Ba₂P₇I in P2₁/m, Se_P defect (site 5 of 5), 1 in 28 / TASK / net spin magnetization integrated over the cell: 1 μ_B / highest spin moment of any atom: 0.187 μ_B
Ti2TeSe6, V substituting for Te in a sheet, 1 in 5 / r2SCAN+D3(BJ) / net spin magnetization integrated over the cell: 1 μ_B / highest spin moment of any atom: 1.414 μ_B